First-principles data

PW91 predicts that Ga2AlP3(11-20) (space group P3m1) (3.8 Å film) (remark: doubtful: it includes the strain energy of another functional's geometry) has a surface energy per unit area of 0.64 J m-2.
GGA-PBE predicts that WMo2(001) (space group Fmmm) (20.0 Å film) (remark: doubtful: it includes the strain energy of another functional's geometry) has a surface energy per unit area of 2.87 J m-2.
MACE-MPA-0 (machine-learned potential) gives Ni2AlAs(010) (space group Pmc21) (5.7 Å film) a surface energy per unit area of 0.76 J m-2.
WC gives the (110) surface of Nb2Mo3 (space group C2/m) (12.7 Å film) (remark: doubtful: it includes the strain energy of another functional's geometry) a surface energy per unit area of 3.15 J m-2.
MACE-MPA-0 (machine-learned potential) gives Co3Cu2(001) (space group Immm) (19.0 Å film) a surface energy per unit area of 1.59 J m-2.
GGA-PBEsol gives TiVO4(100) (space group I-4m2) (7.5 Å film) a surface energy per unit area of 0.57 J m-2.
DFT-LDA predicts that Al3Zn(111) (space group Pm-3m) (11.6 Å film) (remark: doubtful: it includes the strain energy of another functional's geometry) has a surface energy per unit area of 0.96 J m-2.
GGA-PBE gives ordered Zr0.5Ti0.5O2(110) (space group Pmc21) (7.1 Å film) (remark: doubtful: it includes the strain energy of another functional's geometry) a surface energy per unit area of 0.41 J m-2.